tantalum nitride (TaN) (space group No. 189) (ε-phase, [2-1-10] tension, all other stress components relaxed) was studied in RPBE (remark: the same calculation in r2SCAN missed its lab check), where its ideal strength in tension (first peak of the true stress vs. strain curve) equals 51.2 GPa.